Relaxed structures from a DFT study of Ni on Ga's site at the Ga core of the Frank partial of vacancy type in GaAs (F-43m)

They can include metastable forms and reference structures, such as a clean host or a free molecule. Learned potentials proposed many of the starting structures, and made any amorphous part.

The defect in the dipole's cell (As308Ga307Ni, net moment 3 μB), relaxed in r2SCAN:
616
Lattice="21.3215 -21.2769 -1.8854 20.0624 21.2769 1.9412 0 0 16.0337" pbc="T T T"
As 23.969 -11.875 0.05
Ga 26.289 -11.04 0.028
As 26.292 -8.582 0.032
Ga 28.54 -7.614 0.007
As 33.071 -7.455 0.031
Ga 7.859 -6.643 0.044
As 28.513 -5.205 0.022
Ga 24.01 -4.542 0.041
As 7.913 -4.173 0.031
Ga 30.557 -3.881 0.034
As 35.281 -3.737 0.05
Ga 10.276 -3.619 -0.031
Ga 3.351 -2.96 0.032
As 24.104 -2.108 0.039
Ga 29.545 -1.698 0.035
Ga 26.366 -1.222 0.022
As 3.496 -0.474 0.043
As 37.71 -0.357 0.049
As 19.105 -18.345 0.091
Ga 21.492 -17.581 0.093
As 21.582 -15.118 0.072
Ga 23.94 -14.338 0.059
Ga 16.944 -14.102 0.077
As 17 -11.636 0.07
Ga 19.346 -10.949 0.065
Ga 12.426 -10.402 0.078
As 19.379 -8.499 0.062
As 12.444 -7.947 0.09
Ga 21.701 -7.754 0.052
Ga 14.813 -7.39 0.059
Ga 35.276 -6.264 0.052
As 21.71 -5.308 0.053
As 14.847 -4.958 0.061
Ga 17.193 -4.327 0.067
Ga 37.64 -2.854 0.056
As 17.248 -1.909 0.089
Ga 19.562 -1.171 0.068
Ga 12.703 -0.596 0.095
Ga 14.958 2.117 0.216
As 12.604 1.735 0.869
Ga 9.473 7.569 1.785
As 7.36 6.184 1.938
As 14.095 7.655 1.924
As 9.535 10.028 1.875
Ga 11.688 11.333 1.911
Ga 27.46 -14.29 2.034
As 27.475 -11.788 2.039
Ga 29.689 -10.622 2.014
As 29.762 -8.159 2.031
Ga 25.152 -7.766 2.04
Ga 31.895 -6.785 2.039
As 25.153 -5.315 2.042
Ga 27.412 -4.386 2.026
As 31.89 -4.274 2.04
As 4.497 -3.847 2.032
Ga 6.887 -3.175 2.034
Ga 34.057 -2.936 2.047
As 27.729 -1.954 2.03
Ga 22.997 -1.247 2.048
As 7.169 -0.658 2.023
As 34.066 -0.307 2.04
Ga 4.812 0.316 2.021
Ga 31.875 0.994 2.03
As 22.99 1.181 2.045
Ga 25.297 1.957 2.033
As 4.968 2.818 2.01
As 32.155 3.477 2.021
Ga 7.375 3.606 2.017
Ga 34.54 4.031 2.023
As 25.3 4.365 2.024
As 18.54 4.526 2.043
Ga 27.646 4.932 2.02
Ga 20.827 5.309 2.027
As 34.65 6.519 2.013
As 27.722 7.364 2.006
As 20.848 7.749 1.995
Ga 30.1 7.866 2.008
Ga 23.155 8.511 2.005
Ga 16.341 8.585 1.964
As 30.12 10.323 2
As 16.32 11.025 1.955
Ga 25.491 11.601 1.999
Ga 18.636 11.858 1.986
As 25.556 14.049 1.981
As 18.643 14.316 1.957
Ga 20.989 15.085 1.988
As 21.047 17.553 1.963
As 22.679 -18.409 2.102
Ga 17.937 -17.492 2.094
As 25.118 -15.148 2.067
As 18.062 -15.013 2.081
Ga 20.423 -14.278 2.077
As 20.479 -11.814 2.068
As 13.545 -11.335 2.071
Ga 22.815 -11.045 2.056
Ga 15.897 -10.716 2.074
As 22.842 -8.587 2.053
As 15.922 -8.265 2.074
As 8.956 -7.566 2.055
Ga 18.27 -7.622 2.067
Ga 11.306 -6.963 2.064
As 18.296 -5.185 2.071
As 11.324 -4.48 2.07
Ga 20.61 -4.453 2.06
Ga 13.733 -4.114 2.067
As 20.691 -2.016 2.062
As 13.708 -1.719 2.076
Ga 16.085 -1.075 2.081
Ga 38.951 0.452 2.051
As 16.259 1.317 2.092
Ga 18.525 2.096 2.062
Ga 13.997 5.261 2.126
As 23.135 10.959 2.073
As 11.572 4.745 2.536
As 12.749 1.499 3.387
As 10.85 6.884 3.662
Ga 12.898 8.279 3.905
As 12.894 10.712 3.923
As 15.151 14.248 3.943
As 17.504 17.595 3.948
As 19.969 20.873 3.948
Ga 26.276 -11.04 4.045
As 26.283 -8.58 4.046
As 12.447 -7.936 4.045
Ga 28.515 -7.582 4.027
As 33.076 -7.468 4.042
As 28.5 -5.183 4.038
Ga 24.014 -4.545 4.049
Ga 30.555 -3.878 4.041
As 35.281 -3.738 4.049
Ga 3.352 -2.963 4.027
Ga 29.544 -1.696 4.018
Ga 26.37 -1.227 4.045
As 3.501 -0.478 4
Ga 1.163 0.394 3.995
As 30.534 0.501 4.039
Ga 35.359 0.514 4.036
As 26.399 1.154 4.046
Ga 21.862 2.021 4.05
Ga 15.046 2.114 4.028
As 8.555 2.612 4.044
As 35.616 3.047 4.032
Ga 3.749 3.651 3.996
As 28.735 4.12 4.043
As 21.915 4.456 4.037
Ga 31.122 4.481 4.038
Ga 24.22 5.199 4.043
Ga 17.439 5.352 4.046
As 31.209 6.94 4.017
Ga 33.573 7.482 4.02
As 24.267 7.63 4.001
As 17.448 7.788 3.987
Ga 26.606 8.282 3.988
Ga 19.746 8.613 3.998
As 26.633 10.715 3.987
As 19.846 11.064 3.976
Ga 29.009 11.252 4
Ga 15.136 11.77 3.951
Ni 22.067 11.804 3.983
As 22.114 14.154 3.972
Ga 24.445 14.949 3.983
Ga 17.472 15.124 3.956
Ga 19.873 18.395 3.957
As 19.107 -18.346 4.102
Ga 21.493 -17.585 4.107
As 21.58 -15.12 4.085
Ga 23.936 -14.342 4.074
Ga 16.943 -14.107 4.082
As 23.962 -11.877 4.063
As 17 -11.641 4.075
Ga 19.346 -10.95 4.072
Ga 12.433 -10.39 4.06
As 19.381 -8.5 4.07
Ga 21.704 -7.755 4.06
Ga 14.812 -7.37 4.084
Ga 7.852 -6.639 4.058
Ga 35.278 -6.266 4.056
As 21.713 -5.31 4.061
As 14.839 -4.933 4.094
Ga 17.19 -4.324 4.077
As 7.898 -4.165 4.064
Ga 37.64 -2.853 4.061
As 24.106 -2.11 4.053
As 17.248 -1.905 4.067
Ga 19.561 -1.165 4.056
Ga 12.709 -0.786 4.135
As 37.709 -0.356 4.053
Ga 8.245 0.109 4.147
As 19.563 1.266 4.092
As 15.176 4.508 4.087
Ga 10.267 -3.643 4.176
Ga 11.029 3.091 4.249
As 10.352 -1.224 4.815
Ga 28.614 1.831 4.8
Ga 9.559 7.328 5.785
As 9.6 9.877 5.832
As 7.348 6.146 5.9
As 13.996 7.525 5.937
As 23.137 10.957 5.897
Ga 11.689 11.311 5.925
Ga 20.981 15.076 5.95
Ga 27.494 -14.312 6.047
As 27.49 -11.804 6.036
Ga 29.718 -10.666 5.957
As 29.775 -8.188 6.004
Ga 31.893 -6.782 6.037
Ga 27.41 -4.377 6.046
As 31.89 -4.269 6.046
As 4.467 -3.852 6.041
As 27.748 -1.949 6.046
As 34.126 -0.337 6.049
Ga 4.665 0.337 6.03
Ga 31.934 0.873 6.04
Ga 25.223 1.916 6.04
As 4.952 2.82 5.999
As 32.152 3.414 6.03
Ga 7.376 3.598 6.017
Ga 34.525 4.022 6.035
As 25.342 4.346 6.028
Ga 27.671 5.066 6.025
Ga 20.81 5.298 6.042
As 34.647 6.51 6.026
As 27.708 7.462 6.012
As 20.86 7.741 5.995
Ga 30.103 7.886 6.015
Ga 16.253 8.517 5.978
Ga 23.166 8.513 5.995
As 30.128 10.339 6.007
As 16.295 10.979 5.956
Ga 25.496 11.581 5.988
Ga 18.615 11.836 5.953
As 25.555 14.035 5.987
As 18.633 14.301 5.961
As 21.045 17.548 5.957
As 22.69 -18.409 6.114
Ga 17.934 -17.492 6.102
As 25.136 -15.149 6.075
As 18.058 -15.011 6.09
Ga 20.419 -14.278 6.086
As 20.477 -11.813 6.078
As 13.534 -11.314 6.078
Ga 22.812 -11.043 6.067
Ga 15.896 -10.729 6.079
As 22.84 -8.584 6.065
As 15.924 -8.284 6.076
Ga 25.149 -7.762 6.052
As 8.97 -7.572 6.06
Ga 18.268 -7.627 6.075
Ga 11.355 -7.092 6.077
As 25.153 -5.311 6.054
As 18.292 -5.192 6.077
As 11.409 -4.664 6.083
Ga 20.605 -4.459 6.065
Ga 13.745 -4.011 6.101
Ga 6.833 -3.169 6.064
Ga 34.072 -2.952 6.054
As 20.663 -2.024 6.068
As 13.857 -1.567 6.143
Ga 22.974 -1.258 6.055
Ga 16.206 -1.032 6.088
As 6.924 -0.638 6.084
Ga 38.96 0.448 6.058
As 22.945 1.17 6.051
As 16.058 1.37 6.134
Ga 18.39 2.111 6.08
As 18.51 4.538 6.07
Ga 13.902 5.078 6.072
As 12.109 3.439 6.382
As 10.383 -1.188 7.342
Ga 28.614 1.832 7.273
As 10.707 6.865 7.842
Ga 12.834 8.202 7.935
As 12.882 10.663 7.932
As 15.145 14.242 7.95
Ga 26.29 -11.041 8.045
As 26.293 -8.582 8.05
Ga 28.54 -7.614 8.024
As 33.072 -7.456 8.048
As 28.513 -5.205 8.039
As 7.914 -4.171 8.048
Ga 10.277 -3.618 7.985
Ga 3.354 -2.958 8.046
Ga 26.366 -1.222 8.039
Ga 8.334 0.207 7.963
Ga 1.161 0.394 8.034
As 30.533 0.501 8.038
As 26.4 1.158 8.034
As 8.587 2.822 8.045
As 35.616 3.044 8.039
Ga 3.768 3.651 8.005
As 28.734 4.127 8.013
As 21.922 4.453 8.04
Ga 31.123 4.483 8.019
Ga 24.223 5.2 8.011
As 31.209 6.941 8.018
Ga 33.569 7.496 8.024
As 24.265 7.633 8.007
As 17.449 7.78 7.98
Ga 26.605 8.278 8.032
Ga 19.743 8.586 7.988
As 26.625 10.709 8.005
As 19.753 11.032 7.975
Ga 29 11.251 8.005
Ga 15.122 11.757 7.953
Ga 22.082 11.784 7.956
As 22.109 14.241 7.974
Ga 24.456 14.954 7.984
Ga 17.467 15.122 7.96
As 17.505 17.595 7.954
Ga 19.88 18.392 7.962
As 19.995 20.873 7.954
As 19.105 -18.345 8.108
Ga 21.492 -17.582 8.11
As 21.582 -15.118 8.089
Ga 23.94 -14.339 8.076
Ga 16.944 -14.102 8.094
As 23.97 -11.875 8.067
As 16.999 -11.636 8.087
Ga 19.345 -10.949 8.082
Ga 12.425 -10.402 8.093
As 19.379 -8.499 8.079
As 12.444 -7.947 8.106
Ga 21.701 -7.754 8.069
Ga 14.813 -7.39 8.076
Ga 7.862 -6.64 8.06
Ga 35.277 -6.264 8.067
As 21.71 -5.308 8.07
As 14.847 -4.958 8.078
Ga 24.01 -4.543 8.058
Ga 17.193 -4.327 8.083
Ga 30.557 -3.881 8.052
As 35.282 -3.737 8.066
Ga 37.641 -2.855 8.071
As 24.104 -2.108 8.056
As 17.248 -1.909 8.106
Ga 29.545 -1.698 8.052
Ga 19.562 -1.171 8.085
Ga 12.704 -0.597 8.113
As 3.497 -0.473 8.059
As 37.711 -0.358 8.065
Ga 35.36 0.512 8.061
As 19.569 1.26 8.053
Ga 21.866 2.019 8.056
As 15.112 4.52 8.117
Ga 17.388 5.351 8.079
Ga 14.956 2.117 8.234
Ga 10.731 4.359 8.16
As 12.602 1.733 8.89
Ga 9.474 7.569 9.802
As 14.094 7.654 9.94
As 9.537 10.028 9.891
Ga 11.692 11.333 9.927
Ga 29.691 -10.622 10.031
As 29.763 -8.159 10.048
Ga 27.411 -4.385 10.043
As 4.504 -3.836 10.049
As 27.729 -1.953 10.047
As 7.173 -0.653 10.04
Ga 4.813 0.317 10.037
Ga 31.874 0.994 10.047
Ga 25.296 1.959 10.048
As 4.969 2.818 10.027
As 32.155 3.477 10.039
Ga 7.376 3.607 10.034
Ga 34.54 4.031 10.041
As 25.299 4.367 10.037
Ga 27.644 4.931 10.036
Ga 20.825 5.306 10.043
As 7.36 6.184 9.954
As 34.649 6.519 10.03
As 27.722 7.364 10.021
As 20.845 7.744 10.008
Ga 30.1 7.867 10.024
Ga 23.159 8.484 10.011
Ga 16.34 8.582 9.978
As 30.117 10.324 10.013
As 23.185 10.926 9.989
As 16.311 11.024 9.966
Ga 25.523 11.605 10.003
Ga 18.618 11.864 9.978
As 25.56 14.053 9.993
As 18.639 14.32 9.97
Ga 20.979 15.099 9.979
As 21.046 17.56 9.974
As 22.679 -18.41 10.119
Ga 17.937 -17.493 10.111
As 25.118 -15.148 10.084
As 18.062 -15.013 10.098
Ga 20.423 -14.278 10.094
Ga 27.46 -14.29 10.051
As 20.479 -11.814 10.085
As 27.477 -11.788 10.056
As 13.542 -11.334 10.088
Ga 22.815 -11.045 10.073
Ga 15.895 -10.716 10.091
As 22.842 -8.587 10.07
As 15.922 -8.265 10.091
Ga 25.152 -7.766 10.056
As 8.957 -7.565 10.072
Ga 18.269 -7.622 10.084
Ga 11.306 -6.963 10.081
Ga 31.896 -6.785 10.056
As 25.152 -5.315 10.059
As 18.295 -5.185 10.088
As 11.324 -4.479 10.087
Ga 20.609 -4.453 10.077
As 31.891 -4.275 10.057
Ga 13.733 -4.115 10.084
Ga 6.893 -3.167 10.051
Ga 34.057 -2.937 10.064
As 20.69 -2.016 10.078
As 13.708 -1.72 10.093
Ga 22.997 -1.247 10.065
Ga 16.085 -1.075 10.098
As 34.066 -0.307 10.057
Ga 38.951 0.451 10.068
As 22.99 1.181 10.061
As 16.258 1.316 10.109
Ga 18.524 2.095 10.079
As 18.538 4.524 10.06
Ga 13.995 5.261 10.143
As 11.571 4.744 10.554
As 12.746 1.498 11.405
As 10.85 6.883 11.678
Ga 12.899 8.278 11.922
As 12.895 10.711 11.94
Ga 28.516 -7.582 12.044
Ga 3.354 -2.962 12.046
Ga 29.543 -1.696 12.034
As 3.502 -0.477 12.017
Ga 1.163 0.393 12.013
Ga 15.043 2.112 12.045
As 35.616 3.046 12.049
Ga 3.749 3.65 12.013
As 31.208 6.94 12.034
Ga 33.572 7.482 12.037
As 24.27 7.626 12.018
As 17.44 7.78 12.003
Ga 26.609 8.279 12.005
Ga 19.737 8.586 12.014
As 26.638 10.712 12.004
As 19.749 11.034 11.992
Ga 29.012 11.252 12.017
Ga 15.135 11.77 11.969
Ga 22.074 11.798 11.999
As 15.15 14.248 11.96
As 22.12 14.253 11.989
Ga 24.474 14.967 12
Ga 17.469 15.126 11.973
As 17.504 17.595 11.965
Ga 19.872 18.395 11.974
As 19.969 20.873 11.965
As 19.107 -18.346 12.119
Ga 21.493 -17.585 12.123
As 21.581 -15.12 12.102
Ga 23.937 -14.342 12.091
Ga 16.943 -14.107 12.099
As 23.962 -11.877 12.08
As 16.999 -11.641 12.092
Ga 19.346 -10.95 12.089
Ga 26.277 -11.04 12.061
Ga 12.431 -10.39 12.078
As 26.284 -8.58 12.063
As 19.38 -8.5 12.086
As 12.446 -7.936 12.062
Ga 21.703 -7.755 12.076
As 33.077 -7.469 12.059
Ga 14.811 -7.37 12.102
Ga 7.854 -6.636 12.076
Ga 35.278 -6.266 12.075
As 21.713 -5.31 12.078
As 28.5 -5.183 12.055
As 14.838 -4.933 12.111
Ga 24.014 -4.544 12.066
Ga 17.189 -4.324 12.093
As 7.899 -4.163 12.08
Ga 30.556 -3.878 12.058
As 35.282 -3.738 12.066
Ga 37.64 -2.854 12.08
As 24.105 -2.11 12.07
As 17.248 -1.906 12.084
Ga 19.561 -1.165 12.073
Ga 26.368 -1.225 12.062
As 37.71 -0.356 12.071
As 30.534 0.502 12.055
Ga 35.36 0.514 12.053
As 26.398 1.157 12.063
As 19.563 1.265 12.108
Ga 21.861 2.021 12.066
As 8.554 2.613 12.062
As 28.734 4.121 12.06
As 15.171 4.504 12.104
As 21.914 4.454 12.054
Ga 31.122 4.482 12.055
Ga 24.219 5.196 12.059
Ga 17.432 5.347 12.062
Ga 10.267 -3.642 12.193
Ga 12.708 -0.788 12.152
Ga 8.246 0.111 12.165
Ga 11.028 3.091 12.269
As 10.352 -1.223 12.833
Ga 28.613 1.831 12.817
Ga 9.56 7.327 13.803
As 9.602 9.877 13.849
As 7.349 6.146 13.918
Ga 11.691 11.311 13.943
Ga 29.718 -10.667 13.973
As 29.775 -8.188 14.021
Ga 4.665 0.336 14.047
As 4.951 2.82 14.016
As 32.152 3.414 14.047
Ga 7.375 3.598 14.035
As 25.34 4.349 14.048
Ga 27.67 5.065 14.043
As 34.647 6.51 14.043
As 13.995 7.524 13.955
As 27.707 7.462 14.03
As 20.857 7.736 14.016
Ga 30.103 7.887 14.033
Ga 16.252 8.515 13.998
Ga 23.168 8.485 14.022
As 30.125 10.34 14.027
As 23.186 10.924 14.015
As 16.286 10.978 13.979
Ga 25.528 11.585 14.016
Ga 18.596 11.842 13.995
As 25.559 14.039 14.009
As 18.629 14.304 13.981
Ga 20.971 15.091 13.993
As 21.044 17.555 13.98
As 22.691 -18.408 14.131
Ga 17.934 -17.491 14.119
As 25.136 -15.149 14.092
As 18.058 -15.011 14.106
Ga 20.419 -14.277 14.103
Ga 27.494 -14.311 14.064
As 20.476 -11.813 14.094
As 27.49 -11.804 14.053
As 13.534 -11.314 14.095
Ga 22.812 -11.042 14.084
Ga 15.896 -10.729 14.096
As 22.84 -8.584 14.081
As 15.924 -8.284 14.093
Ga 25.149 -7.761 14.068
As 8.969 -7.572 14.079
Ga 18.268 -7.627 14.092
Ga 11.355 -7.092 14.094
Ga 31.893 -6.782 14.055
As 25.153 -5.31 14.071
As 18.292 -5.192 14.094
As 11.409 -4.664 14.101
Ga 20.605 -4.459 14.082
Ga 27.41 -4.377 14.063
As 31.89 -4.269 14.062
Ga 13.745 -4.011 14.118
As 4.467 -3.852 14.059
Ga 6.833 -3.169 14.081
Ga 34.072 -2.952 14.071
As 20.663 -2.024 14.085
As 27.747 -1.948 14.062
Ga 22.974 -1.257 14.072
Ga 16.206 -1.033 14.105
As 6.923 -0.638 14.1
As 34.126 -0.337 14.066
Ga 38.961 0.448 14.077
Ga 31.934 0.873 14.056
As 22.944 1.17 14.068
Ga 25.222 1.919 14.058
Ga 18.39 2.111 14.096
Ga 34.525 4.022 14.051
As 18.509 4.536 14.087
Ga 13.898 5.075 14.09
Ga 20.809 5.295 14.059
As 13.857 -1.567 14.159
As 16.058 1.369 14.151
As 12.109 3.431 14.403
Ga 28.614 1.832 15.29
As 10.381 -1.188 15.36
As 10.707 6.863 15.859
Ga 8.331 0.205 15.981
Ga 3.768 3.651 16.022
As 28.734 4.127 16.03
Ga 31.123 4.483 16.035
Ga 24.223 5.2 16.037
As 31.209 6.941 16.035
Ga 33.569 7.496 16.041
As 24.265 7.633 16.036
As 17.449 7.78 15.999
Ga 12.833 8.201 15.953
Ga 19.743 8.587 16.011
As 12.882 10.663 15.954
As 26.624 10.709 16.037
As 19.753 11.033 16.003
Ga 29 11.251 16.032
Ga 15.121 11.757 15.977
Ga 22.081 11.785 16.039
As 15.145 14.242 15.969
As 22.109 14.241 16.003
Ga 24.456 14.954 16.008
Ga 17.467 15.122 15.984
As 17.505 17.595 15.974
Ga 19.88 18.393 15.984
As 19.995 20.874 15.975
Ga 1.161 0.396 16.052
As 30.533 0.502 16.055
Ga 35.36 0.513 16.078
As 26.4 1.158 16.051
As 19.569 1.26 16.07
Ga 21.866 2.019 16.073
As 8.585 2.82 16.063
As 35.616 3.044 16.056
As 15.113 4.52 16.134
As 21.922 4.454 16.058
Ga 17.388 5.351 16.096
Ga 26.605 8.278 16.052
Ga 10.73 4.357 16.177
